Computed values

InAu₄Mg₃ (P4/mmm) was studied in DFT (r2SCAN), where its reflectivity at 450 nm equals 85 %, its reflectivity at 550 nm equals 86 %, its reflectivity at 633 nm equals 85 % and its reflectivity at 650 nm equals 84 %.